DFT results

HSE06 on r²SCAN geometries run on Zn2SnO4 (P4122) doped with 1.5×10^21 cm^-3 Mo on Sn sites (12.5% substitution), periodic charge-neutral doping, pristine r2SCAN lattice constants, SOC not included (remark: not checked against measurements) finished: calculated Eg (undoped host) = 3.226 eV
TASK on r²SCAN geometries run on MgZnO2 (Pmc21) with F replacing 6.25% of the O atoms, i.e. 2.6×10²¹ F atoms per cm³, ordered alloy, periodic array of neutral dopants, site beside 2 Mg and 2 Zn, at the undoped r2SCAN lattice, site symmetry m, no spin-orbit coupling (remark: not checked against measurements) finished: calculated Eg (undoped host) = 3.776 eV
TASK on r²SCAN geometries run on Pb-doped ZnO (P63mc, 2.78% of Zn sites substituted, 1.2×10²¹ cm⁻³), periodic charge-neutral doping, pristine r2SCAN lattice constants, SOC not included (remark: not checked against measurements) finished: calculated Eg (undoped host) = 2.069 eV, calculated minimum filled-to-empty band gap E_gap of the doped material across the Brillouin-zone sampling points = 1.853 eV
LAK on r²SCAN geometries run on Si-doped AlN (P63mc, 6.25% of Al sites substituted, 3.0×10²¹ cm⁻³), periodically repeated neutral impurity with 3m point symmetry, at the pure host's r2SCAN lattice constants, SOC not included (remark: not checked against measurements) finished: calculated Eg (undoped host) = 5.365 eV